First-principles data

According to G0W0@ωB97X-D3(BJ)//ωB97X-D3(BJ), gaseous BH3(CO) (name: carbonyltrihydridoboron) (remark: not checked against measurements) has a binding energy of occupied level 5 (counted from the highest, with levels of like energy grouped) of 21.5 eV and a binding energy of occupied level 6 (counted from the highest, with levels of like energy grouped) of 36.8 eV.